Calculated properties

At the DFT-PBEsol level, Rb3Ag3As2 (R-3m) (remark: doubtful) shows a mean clamped-ion dielectric constant of 7.699 and a n_avg (long-wavelength limit, mean over directions) of 2.775.
At the DFT-PBEsol level, AgAlSeSO8 (Cm) shows a mean clamped-ion dielectric constant of 3.129 and a n_avg (long-wavelength limit, mean over directions) of 1.769.
According to DFT-r2SCAN, Zn3Sb2O6 (P21/c, #14) has a mean clamped-ion dielectric constant of 3.692 and a n_avg (long-wavelength limit, mean over directions) of 1.922.
At the DFT-PBEsol level, MgGaAlO4 (Imma, #74) shows a mean clamped-ion dielectric constant of 3.384 and a n_avg (long-wavelength limit, mean over directions) of 1.840.